Relaxed structures from a DFT study of P on Mg's site in MgZn7Se8 (F-43m)

They can include metastable forms and reference structures, such as a clean host or a free molecule. Learned potentials proposed many of the starting structures, and made any amorphous part.

A periodic cell (Mg3PSe32Zn28, charge +3), relaxed in r2SCAN with forces of up to 0.11 eV/Å left:
64
Lattice="0 11.4043 0 -11.4043 0 0 0 0 11.4043" pbc="T T T"
P -11.403 11.4 -0.001
Zn -2.891 2.891 0.115
Zn -8.511 8.511 0.114
Se -10.085 1.317 1.304
Se -1.313 10.089 1.312
Se -4.301 1.425 1.425
Se -7.192 4.209 1.438
Se -1.425 4.307 1.424
Se -9.977 7.102 1.424
Se -4.212 7.19 1.447
Se -7.095 9.976 1.423
Zn -2.9 0.113 2.898
Zn -5.719 2.865 2.862
Zn -0.119 2.893 2.891
Zn -8.538 5.681 2.86
Zn -2.868 5.714 2.866
Zn -11.289 8.504 2.896
Zn -5.689 8.533 2.866
Zn -8.511 11.284 2.888
Se -7.195 1.447 4.199
Se -9.953 4.206 4.2
Se -1.448 7.189 4.211
Se -4.213 9.951 4.212
Se -1.427 1.425 4.3
Se -4.276 4.275 4.274
Se -7.128 7.124 4.273
Se -9.975 9.975 4.299
Zn -11.401 0 5.702
Mg -5.701 0.011 5.7
Zn -8.534 2.865 5.679
Zn -2.865 2.865 5.719
Mg -11.39 5.699 5.7
Zn -5.701 5.701 5.7
Zn -8.536 8.537 5.718
Zn -2.866 8.534 5.688
Se -9.969 1.432 7.093
Se -7.122 4.279 7.12
Se -4.274 7.125 7.127
Se -1.424 9.976 7.094
Se -4.201 1.447 7.195
Se -1.44 4.208 7.192
Se -9.953 7.199 7.194
Se -7.192 9.96 7.192
Zn -8.514 0.114 8.513
Zn -11.286 2.887 8.514
Zn -5.681 2.866 8.533
Zn -8.533 5.72 8.532
Zn -2.862 5.682 8.537
Zn -5.717 8.537 8.537
Zn -0.115 8.51 8.511
Zn -2.889 11.285 8.512
Se -7.094 1.431 9.967
Se -4.202 4.206 9.952
Se -9.968 4.308 9.967
Se -1.426 7.102 9.977
Se -7.195 7.199 9.951
Se -4.299 9.975 9.976
Se -1.306 1.319 10.082
Se -10.081 10.093 10.081
Zn -8.513 2.887 11.283
Zn -2.894 8.507 11.291
Zn -5.703 0 11.4
Zn -11.401 5.698 11.4
Mg -5.7 5.701 11.389

A periodic cell (Mg3PSe32Zn28, charge +1), relaxed in r2SCAN:
64
Lattice="0 11.4043 0 -11.4043 0 0 0 0 11.4043" pbc="T T T"
Zn -8.566 2.834 0.001
Zn -2.91 2.892 0.04
Mg -5.684 5.717 0.008
Zn -0.003 5.672 0.001
Zn -8.512 8.49 0.037
Zn -5.728 11.396 0.005
Se -1.34 10.063 1.341
Se -4.307 1.437 1.423
Se -7.166 4.237 1.448
Se -1.433 4.277 1.433
Se -9.966 7.093 1.42
Se -4.189 7.214 1.426
Se -7.128 9.967 1.431
Se -9.947 1.459 1.554
Zn -2.833 0.097 2.835
Zn -2.845 5.735 2.844
Zn -11.307 8.567 2.832
Zn -5.669 8.558 2.844
Zn -5.72 2.871 2.873
Zn -0.039 2.893 2.909
Zn -8.531 5.685 2.872
Zn -8.514 11.36 2.905
Se -1.427 7.215 4.189
Se -4.188 9.975 4.187
Se -1.422 1.439 4.309
Se -7.161 1.466 4.257
Se -9.931 4.241 4.26
Se -4.264 4.299 4.26
Se -7.1 7.136 4.263
Se -9.967 9.98 4.306
Zn -8.562 2.834 5.734
Zn -2.876 2.873 5.717
Zn -5.701 5.696 5.7
Mg -0.008 5.718 5.682
Zn -8.531 8.527 5.713
Zn -2.844 8.559 5.67
Mg -5.683 11.394 5.682
Zn -0.005 11.397 5.729
Se -7.127 4.272 7.126
Se -4.263 7.137 7.1
Se -1.432 9.969 7.128
Se -9.989 1.409 7.155
Se -4.258 1.468 7.16
Se -1.453 4.241 7.162
Se -9.931 7.142 7.157
Se -7.158 9.946 7.158
Zn -2.874 5.687 8.533
Zn -5.712 8.527 8.531
Zn -0.036 8.492 8.511
Zn -2.907 11.363 8.514
Zn -5.735 2.836 8.561
Zn -0.013 2.836 8.561
Zn -8.56 5.669 8.559
Zn -8.563 11.382 8.561
Se -1.558 1.461 9.947
Se -4.261 4.241 9.931
Se -7.157 7.141 9.931
Se -9.94 9.839 9.941
Se -7.154 1.406 9.986
Se -9.99 4.248 9.985
Se -1.421 7.096 9.964
Se -4.306 9.98 9.966
P -11.347 0.056 11.347
Zn -2.832 8.568 11.307

A periodic cell (Mg3PSe32Zn28, charge -1), relaxed in r2SCAN:
64
Lattice="0 11.4043 0 -11.4043 0 0 0 0 11.4043" pbc="T T T"
Zn -8.518 2.818 0.001
Zn -2.822 2.787 0.035
Mg -5.677 5.736 0.001
P -0.455 0.655 0.469
Se -4.311 1.409 1.422
Se -7.142 4.27 1.447
Se -1.414 4.283 1.409
Se -9.951 7.117 1.398
Se -4.178 7.2 1.425
Se -7.101 9.921 1.406
Se -1.448 10.013 1.449
Se -9.745 1.505 1.639
Zn -2.846 0.027 2.844
Zn -0.044 2.76 2.791
Zn -5.703 2.862 2.836
Zn -2.821 5.717 2.822
Zn -5.671 8.53 2.836
Zn -11.339 8.588 2.79
Zn -8.575 5.673 2.861
Zn -8.439 11.328 2.898
Se -9.974 4.235 4.244
Se -4.245 4.284 4.248
Se -1.425 7.199 4.182
Se -4.244 9.937 4.243
Se -1.421 1.406 4.309
Se -7.114 1.467 4.268
Se -7.106 7.105 4.257
Se -9.94 9.962 4.286
Zn -8.579 2.839 5.685
Zn -2.831 2.861 5.704
Mg -11.402 5.728 5.674
Zn -5.694 5.67 5.69
Zn -8.523 8.516 5.708
Zn -2.838 8.532 5.67
Zn -11.394 11.379 5.722
Mg -5.707 11.377 5.712
Se -9.96 1.398 7.127
Se -4.263 1.468 7.117
Se -7.116 4.246 7.116
Se -1.446 4.267 7.145
Se -4.261 7.107 7.102
Se -1.407 9.923 7.104
Se -9.921 7.133 7.151
Se -7.173 9.932 7.174
Zn -2.894 11.334 8.445
Zn -0.004 2.814 8.523
Zn -8.545 5.662 8.542
Zn -5.709 8.515 8.525
Zn -5.692 2.832 8.576
Zn -2.864 5.676 8.568
Zn -11.299 8.57 8.588
Zn -8.632 11.3 8.628
Se -1.639 1.506 9.771
Se -7.156 7.135 9.921
Se -1.401 7.116 9.946
Se -4.285 9.962 9.94
Se -7.13 1.394 9.959
Se -9.972 4.229 9.972
Se -4.257 4.244 9.963
Se -10.038 9.98 10.034
Zn -8.592 8.573 11.299
Zn -2.787 8.589 11.336
Zn -11.392 5.694 11.389
Zn -5.721 11.379 11.394

A periodic cell (Mg3PSe32Zn28, atomic moments summing to 0.5 μB), relaxed in r2SCAN:
64
Lattice="0 11.4043 0 -11.4043 0 0 0 0 11.4043" pbc="T T T"
Zn -8.537 2.858 0.032
Mg -5.676 5.721 0.008
Zn -0.017 5.677 0.013
Zn -8.541 8.485 0.047
Zn -2.772 8.622 0.046
Zn -5.719 11.379 0.015
Zn -2.908 2.853 0.053
Se -1.313 10.081 1.311
Se -4.298 1.401 1.446
Se -1.45 4.267 1.448
Se -9.993 7.097 1.443
Se -7.135 9.948 1.445
Se -7.137 4.26 1.471
Se -4.21 7.19 1.451
Se -9.9 1.5 1.563
Zn -0.05 8.62 2.769
Zn -2.771 11.342 2.772
Zn -5.72 2.833 2.87
Zn -0.053 2.856 2.906
Zn -8.561 5.678 2.872
Zn -2.877 5.713 2.876
Zn -5.687 8.527 2.872
Zn -8.546 11.342 2.903
Se -1.453 7.19 4.21
Se -4.211 9.948 4.21
Se -7.177 1.45 4.261
Se -1.445 1.401 4.296
Se -9.948 4.225 4.263
Se -4.288 4.266 4.286
Se -7.129 7.112 4.285
Se -9.996 9.95 4.294
Zn -8.573 2.825 5.731
Zn -2.872 2.832 5.716
Zn -5.721 5.676 5.718
Mg -0.009 5.721 5.676
Zn -8.56 8.527 5.716
Zn -2.874 8.527 5.687
Mg -5.678 11.393 5.677
Zn -0.017 11.379 5.716
Se -9.999 1.402 7.145
Se -7.144 4.256 7.143
Se -1.473 4.26 7.135
Se -4.287 7.112 7.127
Se -7.139 9.929 7.137
Se -1.448 9.949 7.134
Se -4.263 1.451 7.174
Se -9.945 7.133 7.169
Zn -0.031 2.862 8.534
Zn -0.049 8.488 8.538
Zn -2.905 11.346 8.543
Zn -8.538 11.374 8.535
Zn -5.734 2.824 8.572
Zn -8.576 5.666 8.574
Zn -2.874 5.678 8.559
Zn -5.718 8.527 8.558
Se -1.561 1.501 9.897
Se -4.264 4.224 9.947
Se -7.171 7.133 9.944
Se -9.897 9.836 9.895
Se -7.149 1.401 9.998
Se -9.997 4.245 9.998
Se -1.445 7.1 9.989
Se -4.296 9.951 9.992
P -10.908 0.489 10.907

A periodic cell (Mg3PSe32Zn28, charge +2, atomic moments summing to 0.7 μB), relaxed in r2SCAN with forces of up to 0.10 eV/Å left:
64
Lattice="0 11.4043 0 -11.4043 0 0 0 0 11.4043" pbc="T T T"
Zn -2.894 2.89 0.076
Zn -8.513 8.51 0.077
Se -10.005 1.398 1.426
Se -4.302 1.432 1.424
Se -7.171 4.23 1.447
Se -1.429 4.296 1.429
Se -9.97 7.1 1.423
Se -4.21 7.191 1.443
Se -7.106 9.972 1.43
Se -1.356 10.047 1.357
Zn -2.883 0.098 2.882
Zn -5.719 2.871 2.869
Zn -0.077 2.89 2.894
Zn -8.531 5.683 2.867
Zn -2.867 5.718 2.865
Zn -11.305 8.52 2.88
Zn -5.682 8.533 2.864
Zn -8.513 11.324 2.893
Se -7.177 1.456 4.224
Se -9.943 4.224 4.225
Se -1.445 7.19 4.209
Se -4.211 9.955 4.21
Se -1.425 1.432 4.302
Se -4.275 4.283 4.273
Se -7.118 7.125 4.273
Se -9.969 9.975 4.3
Mg -5.694 0.004 5.694
Zn -8.538 2.861 5.696
Zn -2.871 2.871 5.718
Mg -11.396 5.708 5.693
Zn -5.701 5.699 5.699
Zn -8.531 8.53 5.716
Zn -2.865 8.534 5.682
Zn -11.402 11.402 5.712
Se -9.972 1.428 7.116
Se -7.12 4.278 7.118
Se -4.274 7.125 7.117
Se -1.431 9.972 7.106
Se -4.225 1.457 7.176
Se -1.449 4.23 7.171
Se -9.943 7.176 7.178
Se -7.172 9.951 7.171
Zn -8.527 0.054 8.525
Zn -11.348 2.874 8.523
Zn -5.698 2.861 8.536
Zn -8.537 5.699 8.536
Zn -2.868 5.684 8.531
Zn -5.717 8.53 8.531
Zn -0.077 8.51 8.513
Zn -2.893 11.325 8.513
Se -4.226 4.224 9.942
Se -7.179 7.176 9.942
Se -7.118 1.428 9.971
Se -1.427 1.4 10.003
Se -9.971 4.28 9.97
Se -1.424 7.101 9.97
Se -10.002 9.975 10.003
Se -4.3 9.976 9.969
Zn -8.524 2.874 11.347
Zn -2.879 8.521 11.304
P -11.394 0.009 11.394
Zn -11.4 5.685 11.399
Mg -5.694 5.708 11.395
Zn -5.713 11.402 11.401

A periodic cell (Mg3PSe32Zn28, atomic moments summing to 0.6 μB), relaxed in r2SCAN with forces of up to 0.13 eV/Å left:
64
Lattice="0 11.4043 0 -11.4043 0 0 0 0 11.4043" pbc="T T T"
Zn -8.546 2.832 0.015
Mg -5.7 5.697 0.014
Zn -0.017 5.669 0.025
Zn -5.707 11.366 0.029
Zn -2.925 2.826 0.095
Zn -8.571 8.48 0.074
Zn -2.788 8.586 0.098
Se -1.341 10.046 1.342
Se -4.306 1.373 1.477
Se -9.928 1.456 1.542
Se -7.158 4.23 1.476
Se -1.453 4.248 1.453
Se -10.015 7.086 1.465
Se -4.232 7.145 1.476
Se -7.134 9.929 1.454
Zn -0.098 8.589 2.793
Zn -2.791 11.295 2.799
Zn -5.729 2.816 2.874
Zn -0.095 2.826 2.917
Zn -8.575 5.666 2.869
Zn -2.883 5.676 2.89
Zn -5.7 8.501 2.885
Zn -8.55 11.269 2.936
Se -1.477 7.154 4.239
Se -4.233 9.916 4.234
Se -7.192 1.417 4.258
Se -1.464 1.369 4.313
Se -9.96 4.191 4.251
Se -4.299 4.235 4.302
Se -7.144 7.085 4.299
Se -10.017 9.907 4.32
Zn -8.584 2.801 5.731
Zn -2.867 2.816 5.733
Zn -5.725 5.658 5.731
Mg -0.004 5.697 5.686
Zn -8.567 8.504 5.738
Zn -2.884 8.512 5.712
Mg -5.682 11.38 5.694
Zn -0.016 11.368 5.729
Se -4.296 7.09 7.146
Se -7.144 9.914 7.149
Se -10.006 1.391 7.156
Se -4.25 1.424 7.199
Se -7.154 4.231 7.152
Se -1.473 4.246 7.15
Se -9.965 7.125 7.2
Se -1.451 9.938 7.152
Zn -8.533 11.366 8.544
Zn -5.724 2.809 8.584
Zn -0.037 2.847 8.557
Zn -8.573 5.66 8.586
Zn -2.87 5.667 8.578
Zn -5.719 8.518 8.573
Zn -0.071 8.488 8.584
Zn -2.905 11.308 8.585
Se -1.547 1.48 9.948
Se -9.903 9.855 9.929
Se -7.132 1.38 10.007
Se -10.002 4.244 10.004
Se -4.26 4.205 9.968
Se -7.186 7.135 9.963
Se -1.458 7.082 10.02
Se -4.3 9.919 10.022
P -10.798 0.602 10.829

A periodic cell (Mg3PSe32Zn28, atomic moments summing to 0.5 μB), relaxed in r2SCAN with forces of up to 0.10 eV/Å left:
64
Lattice="0 11.4043 0 -11.4043 0 0 0 0 11.4043" pbc="T T T"
Zn -8.498 2.816 0.025
Zn -2.86 2.826 0.004
Zn -11.384 5.654 0.031
Mg -5.69 5.706 0.023
Zn -5.687 11.363 0.032
P -0.35 0.396 0.388
Se -4.251 1.387 1.442
Se -1.387 4.207 1.44
Se -9.94 7.086 1.434
Se -7.087 9.917 1.444
Se -7.12 4.223 1.489
Se -4.19 7.143 1.473
Se -1.449 9.896 1.493
Se -9.777 1.455 1.624
Zn -11.353 2.821 2.908
Zn -5.666 2.818 2.874
Zn -8.526 5.665 2.88
Zn -2.811 5.657 2.852
Zn -11.309 8.504 2.878
Zn -5.67 8.503 2.875
Zn -8.437 11.307 2.937
Zn -2.85 11.377 2.896
Se -1.427 7.143 4.232
Se -7.109 1.441 4.29
Se -1.396 1.387 4.295
Se -9.914 4.238 4.298
Se -4.239 4.255 4.289
Se -7.097 7.092 4.301
Se -9.934 9.936 4.318
Se -4.23 9.904 4.275
Zn -8.535 2.814 5.739
Zn -2.824 2.817 5.714
Mg -11.382 5.707 5.737
Zn -5.678 5.662 5.727
Zn -2.824 8.506 5.715
Zn -11.384 11.366 5.73
Mg -5.696 11.356 5.743
Zn -8.52 8.5 5.75
Se -4.256 7.098 7.147
Se -1.388 9.916 7.131
Se -9.95 1.377 7.152
Se -4.243 1.441 7.158
Se -7.109 4.249 7.154
Se -1.437 4.218 7.173
Se -9.928 7.148 7.217
Se -7.165 9.916 7.21
Zn -11.371 2.813 8.548
Zn -2.891 11.301 8.479
Zn -5.696 2.814 8.582
Zn -8.544 5.66 8.585
Zn -2.834 5.666 8.573
Zn -5.707 8.508 8.575
Zn -11.337 8.577 8.643
Zn -8.588 11.327 8.646
Se -1.578 1.451 9.832
Se -7.102 1.38 10.004
Se -9.96 4.215 10.01
Se -4.249 4.235 9.962
Se -7.171 7.141 9.969
Se -1.384 7.082 9.987
Se -4.268 9.936 9.988
Se -10.023 10.009 10.081
Zn -2.828 8.496 11.361
Zn -8.585 8.571 11.386

A periodic cell (Mg3PSe32Zn28, charge -1), relaxed in r2SCAN with forces of up to 0.17 eV/Å left:
64
Lattice="0 11.4043 0 -11.4043 0 0 0 0 11.4043" pbc="T T T"
P -0.498 0.583 0.252
Zn -2.197 2.205 0.557
Se -9.927 7.102 1.35
Se -4.299 1.365 1.447
Se -7.134 4.246 1.394
Se -4.195 7.166 1.379
Se -7.089 9.935 1.357
Se -1.474 10.007 1.399
Se -1.325 4.286 1.468
Se -9.855 1.498 1.564
Zn -11.316 8.579 2.728
Zn -5.688 2.878 2.811
Zn -8.52 5.684 2.802
Zn -2.827 5.71 2.792
Zn -5.673 8.517 2.781
Zn -8.472 11.351 2.818
Zn -11.305 2.892 2.928
Zn -2.898 11.356 2.892
Se -1.411 7.201 4.123
Se -7.131 1.462 4.195
Se -4.24 4.284 4.219
Se -7.088 7.105 4.222
Se -4.251 9.87 4.249
Se -9.93 9.952 4.226
Se -1.398 1.406 4.251
Se -9.864 4.286 4.29
Mg 0.001 5.749 5.644
Mg -5.731 11.368 5.644
Zn -8.507 2.82 5.703
Zn -2.831 2.83 5.667
Zn -5.685 5.671 5.668
Zn -8.527 8.502 5.665
Zn -2.823 8.471 5.662
Zn -11.376 11.376 5.662
Se -4.286 1.443 7.049
Se -1.366 9.879 7.035
Se -9.925 1.371 7.078
Se -7.071 4.237 7.107
Se -1.442 4.266 7.074
Se -9.909 7.124 7.131
Se -4.246 7.071 7.091
Se -7.157 9.906 7.121
Zn -2.888 11.278 8.324
Zn -11.391 2.807 8.435
Zn -8.527 5.639 8.513
Zn -5.698 8.493 8.488
Zn -5.61 2.873 8.59
Zn -2.898 5.597 8.575
Zn -11.297 8.543 8.577
Zn -8.583 11.287 8.583
Se -1.683 1.522 9.586
Se -7.102 1.385 9.926
Se -9.972 4.205 9.923
Se -7.131 7.105 9.886
Se -1.392 7.084 9.918
Se -4.262 9.945 9.881
Se -4.151 4.144 10
Se -9.981 9.949 9.987
Zn -11.373 5.665 11.343
Mg -5.625 5.653 11.3
Zn -8.546 8.548 11.267
Zn -2.805 8.544 11.292
Zn -5.673 11.372 11.335
Zn -8.521 2.792 11.368

A periodic cell (Mg3PSe32Zn28, charge -1), relaxed in r2SCAN with forces of up to 0.11 eV/Å left:
64
Lattice="0 11.4043 0 -11.4043 0 0 0 0 11.4043" pbc="T T T"
Zn -5.729 0.003 0.015
Zn -8.622 2.828 0.005
Mg -5.702 5.655 0.022
Zn -0.035 5.697 0.008
P -11.059 10.849 0.568
Se -4.31 1.476 1.399
Se -1.455 4.287 1.426
Se -9.904 7.075 1.374
Se -7.146 9.99 1.43
Se -7.2 4.224 1.466
Se -4.28 7.148 1.463
Se -9.899 1.5 1.621
Se -1.729 9.853 1.558
Zn -10.768 9.18 2.239
Zn -5.677 2.902 2.845
Zn -5.716 8.572 2.845
Zn -2.958 0.075 2.875
Zn -0.053 2.892 2.883
Zn -8.564 5.68 2.889
Zn -2.777 5.8 2.908
Zn -8.451 0.072 2.963
Se -1.339 7.265 4.144
Se -1.464 1.438 4.291
Se -7.075 1.534 4.316
Se -9.969 4.252 4.281
Se -4.26 4.332 4.263
Se -7.132 7.127 4.284
Se -9.9 10.047 4.34
Se -4.284 9.952 4.271
Zn -2.778 8.504 5.605
Zn -0.036 0.001 5.722
Zn -8.582 2.853 5.734
Zn -2.89 2.881 5.71
Zn -5.693 5.712 5.718
Mg -0.079 5.754 5.661
Zn -8.563 8.523 5.729
Mg -5.704 11.394 5.764
Se -10.02 1.441 7.142
Se -7.137 4.285 7.131
Se -4.255 7.161 7.091
Se -1.46 9.986 7.126
Se -4.256 1.484 7.181
Se -1.478 4.257 7.15
Se -9.965 7.132 7.162
Se -7.204 9.947 7.188
Zn -2.888 5.695 8.529
Zn -0.055 8.529 8.516
Zn -5.687 8.569 8.516
Zn -8.634 0.002 8.578
Zn -2.807 0.094 8.597
Zn -5.737 2.849 8.572
Zn -0.107 2.822 8.596
Zn -8.584 5.678 8.568
Se -4.254 4.235 9.935
Se -7.082 7.1 9.887
Se -9.905 9.791 9.921
Se -4.316 10.022 9.935
Se -7.18 1.42 9.987
Se -1.398 1.401 10.013
Se -10.016 4.269 9.982
Se -1.467 7.123 9.972
Zn -2.807 2.815 11.325
Zn -2.96 8.546 11.331
Zn -8.452 8.456 11.357

A periodic cell (Mg7PSe64Zn56, charge +3), relaxed in r2SCAN:
128
Lattice="-11.4043 0 11.4043 0 11.4043 11.4043 -11.4043 11.4043 0" pbc="T T T"
Zn -2.918 2.92 0.131
Zn -8.489 8.491 0.132
Zn -2.916 0.135 2.917
Zn -5.73 2.875 2.874
Zn -0.132 2.921 2.919
Zn -8.529 5.675 2.874
Zn -2.874 5.732 2.874
Zn -11.272 8.491 2.915
Zn -5.673 8.53 2.874
Zn -8.486 11.276 2.917
Se -4.276 4.276 4.276
Se -7.125 7.125 4.277
Se -9.978 9.98 4.315
Se -12.825 12.827 4.316
Zn -8.529 2.875 5.672
Zn -2.874 2.875 5.73
Zn -5.701 5.702 5.702
Zn -8.529 8.531 5.73
Zn -2.874 8.53 5.673
Zn -14.246 8.565 5.717
Zn -8.56 14.25 5.718
Zn -11.401 11.406 5.764
Se -7.127 4.276 7.127
Se -4.277 7.126 7.126
Se -12.832 9.975 7.14
Se -9.972 12.835 7.141
Se -9.955 7.158 7.157
Se -7.158 9.955 7.158
Se -15.65 12.852 7.156
Se -12.852 15.649 7.158
Zn -8.493 0.134 8.492
Zn -11.274 2.915 8.49
Zn -5.672 2.875 8.529
Zn -8.529 5.733 8.53
Zn -2.874 5.675 8.529
Zn -5.73 8.531 8.529
Zn -0.132 8.49 8.488
Zn -2.918 11.277 8.485
Zn -14.247 5.722 8.559
Zn -17.093 8.566 8.561
Zn -11.393 8.562 8.558
Zn -14.248 11.417 8.559
Zn -8.559 11.396 8.559
Zn -11.415 14.251 8.561
Zn -5.718 14.25 8.56
Zn -8.562 17.096 8.562
Se -9.945 9.946 9.946
Se -12.86 12.861 9.948
Se -9.981 4.314 9.98
Se -12.834 7.141 9.973
Se -7.155 7.157 9.956
Se -15.668 9.975 9.975
Se -4.314 9.981 9.978
Se -18.492 12.828 9.982
Se -7.14 12.835 9.973
Se -15.648 15.649 9.955
Se -9.974 15.669 9.974
Se -12.828 18.492 9.98
Zn -8.49 2.916 11.273
Zn -2.912 8.493 11.272
P -11.4 0.009 11.399
Zn -11.403 5.768 11.403
Zn -14.25 8.562 11.414
Zn -8.557 8.562 11.392
Zn -17.044 11.407 11.405
Mg -11.403 11.402 11.404
Zn -5.764 11.406 11.401
Zn -14.246 14.251 11.393
Zn -8.561 14.251 11.414
Zn -11.404 17.048 11.404
Mg -17.104 17.105 11.42
Se -21.495 12.709 12.72
Se -12.703 21.501 12.706
Se -12.826 4.315 12.826
Se -9.973 7.141 12.834
Se -18.492 9.98 12.83
Se -7.139 9.975 12.832
Se -15.667 12.835 12.834
Se -4.315 12.827 12.826
Se -12.833 15.669 12.833
Se -9.979 18.492 12.829
Se -15.651 7.157 12.852
Se -12.861 9.947 12.861
Se -9.947 12.861 12.86
Se -18.598 15.614 12.867
Se -7.158 15.649 12.852
Se -15.613 18.599 12.864
Zn -8.559 5.722 14.246
Zn -11.415 8.561 14.249
Zn -5.716 8.564 14.245
Zn -14.248 11.396 14.248
Zn -8.559 11.418 14.248
Zn -17.09 14.251 14.246
Zn -11.393 14.251 14.246
Zn -14.246 17.095 14.245
Se -15.649 9.954 15.649
Se -18.594 12.867 15.617
Se -21.343 15.616 15.615
Se -9.954 15.649 15.648
Se -12.864 18.598 15.615
Se -15.613 21.346 15.614
Se -12.851 7.156 15.651
Se -9.974 9.975 15.668
Se -12.834 12.835 15.667
Se -7.155 12.851 15.651
Se -15.68 15.684 15.68
Se -18.53 18.534 15.681
Zn -11.405 11.407 17.043
Zn -8.561 8.566 17.091
Mg -17.105 11.415 17.106
Zn -14.247 14.252 17.089
Mg -22.792 17.105 17.107
Zn -17.107 17.11 17.106
Mg -11.418 17.104 17.106
Mg -17.106 22.788 17.107
Se -12.829 9.981 18.492
Se -9.982 12.828 18.492
Se -18.532 15.683 18.532
Se -15.682 18.534 18.53
Se -15.617 12.869 18.594
Se -12.867 15.614 18.598
Se -21.346 18.599 18.597
Se -18.601 21.348 18.601
Se -15.615 15.616 21.343
Se -18.597 18.599 21.348
Se -12.72 12.711 21.495
Se -21.501 21.492 21.502
Mg -17.106 17.106 22.793

A periodic cell (Mg7PSe64Zn56, charge +1), relaxed in r2SCAN:
128
Lattice="-11.4043 0 11.4043 0 11.4043 11.4043 -11.4043 11.4043 0" pbc="T T T"
Zn -8.528 8.529 0.017
Zn -2.886 2.884 0.058
Zn -2.89 0.066 2.889
Zn -5.725 2.868 2.868
Zn -0.054 2.889 2.889
Zn -8.547 5.693 2.859
Zn -2.871 5.725 2.87
Zn -11.36 8.545 2.863
Zn -5.699 8.547 2.862
Zn -8.542 11.373 2.865
Se -4.284 4.277 4.284
Se -7.132 7.124 4.281
Se -9.978 9.982 4.289
Se -12.834 12.837 4.301
Zn -8.552 2.855 5.696
Zn -2.868 2.868 5.724
Zn -5.712 5.701 5.711
Zn -8.545 8.545 5.715
Zn -2.864 8.545 5.695
Zn -14.241 8.564 5.695
Zn -11.403 11.409 5.726
Mg -11.399 17.098 5.7
Se -7.136 4.269 7.136
Se -4.281 7.123 7.131
Se -12.83 9.978 7.133
Se -9.972 12.836 7.13
Se -9.953 7.159 7.161
Se -7.162 9.95 7.161
Se -15.652 12.858 7.165
Se -12.859 15.648 7.165
Zn -8.522 0.025 8.522
Zn -11.352 2.863 8.546
Zn -14.244 5.713 8.547
Zn -8.549 5.715 8.549
Zn -2.861 5.692 8.545
Zn -5.718 8.544 8.543
Zn -0.02 8.524 8.524
Zn -17.092 8.555 8.547
Zn -2.864 11.366 8.542
Zn -5.698 2.855 8.553
Zn -11.401 8.558 8.556
Zn -14.254 11.411 8.558
Zn -8.556 11.406 8.555
Zn -11.404 14.255 8.558
Se -9.944 9.946 9.945
Se -12.858 12.859 9.947
Se -9.984 4.291 9.987
Se -12.833 7.133 9.979
Se -7.161 7.158 9.953
Se -15.678 9.975 9.978
Se -4.292 9.98 9.978
Se -18.527 12.821 9.982
Se -7.13 12.836 9.972
Se -15.647 15.643 9.95
Se -9.971 15.68 9.971
Se -12.826 18.523 9.974
Zn -8.538 2.87 11.361
Zn -11.416 5.727 11.416
Zn -2.869 8.54 11.355
Zn -14.26 8.556 11.41
Zn -8.556 8.557 11.4
Zn -17.092 11.398 11.411
Mg -11.406 11.396 11.408
Zn -5.728 11.409 11.402
Zn -14.251 14.251 11.4
Zn -8.559 14.255 11.404
Mg -17.104 17.102 11.407
Zn -11.401 17.092 11.4
Mg -5.698 17.097 11.399
P -11.404 22.791 11.413
Se -12.841 4.295 12.842
Se -9.978 7.133 12.834
Se -18.531 9.973 12.83
Se -7.133 9.978 12.83
Se -15.676 12.827 12.831
Se -4.303 12.837 12.835
Se -12.827 15.675 12.827
Se -9.976 18.525 12.825
Se -15.657 7.16 12.862
Se -12.867 9.94 12.867
Se -21.391 12.868 12.857
Se -9.946 12.86 12.859
Se -18.574 15.634 12.861
Se -7.165 15.649 12.858
Se -15.634 18.575 12.855
Se -12.882 21.383 12.872
Zn -8.547 5.715 14.246
Zn -5.696 8.564 14.241
Zn -17.094 14.258 14.25
Zn -11.4 14.251 14.25
Zn -14.241 17.113 14.242
Zn -11.411 8.555 14.259
Zn -14.256 11.399 14.255
Zn -8.558 11.411 14.254
Se -18.571 12.863 15.633
Se -21.34 15.643 15.637
Se -9.95 15.644 15.647
Se -12.853 18.575 15.634
Se -15.639 21.349 15.64
Se -12.862 7.159 15.657
Se -15.652 9.945 15.65
Se -9.977 9.975 15.678
Se -12.831 12.827 15.676
Se -7.164 12.857 15.653
Se -15.668 15.683 15.672
Se -18.521 18.535 15.668
Zn -8.547 8.556 17.092
Mg -17.105 11.408 17.108
Zn -11.412 11.396 17.09
Zn -19.952 14.257 17.107
Zn -14.247 14.258 17.096
Zn -17.093 17.116 17.093
Mg -11.407 17.1 17.107
Mg -17.102 22.805 17.103
Se -12.831 9.971 18.528
Se -9.98 12.819 18.525
Se -18.519 15.682 18.521
Se -15.666 18.534 18.523
Se -15.628 12.862 18.575
Se -12.855 15.627 18.582
Se -21.338 18.56 18.554
Se -18.557 21.34 18.558
Zn -19.949 17.104 19.95
Zn -17.106 14.257 19.953
Se -15.631 15.639 21.342
Se -18.555 18.561 21.34
Se -21.312 21.317 21.304
Se -12.845 12.848 21.403
